Calculated properties

BaSiO3 (space group #4) by PBE0 → energy of formation -3.10 eV per atom [experiment: BaSiO3 (P212121): formation enthalpy -1623.6 kJ/mol (298 K)]
Sr4Ca5 (space group #164) by r2SCAN+rVV10 → net moment 0.11 μB per atom